Computed values

## BiNbO4 (C2/c), (010) surface, 11.2 Å film
DFT-HSE06 results
IP: 8.2 eV

## rhombohedral CdAt2 (R-3m, No. 166), 2D sheet, layer number N = 1
DFT (LDA) results
IP: 5.9 eV